Simulation summary

Within r2SCAN, a neutral Cu interstitial in BaLaF5 (C2/c) (28-atom cell, from the pure elements) is found to have a defect formation energy of 4.39 eV.